Simulation summary

Ga4SeS3 (P3m1, no. 156)
functional: r²SCAN+D3(BJ)
remark: doubtful: it includes the strain energy of another functional's geometry
formation energy: -0.8 eV/atom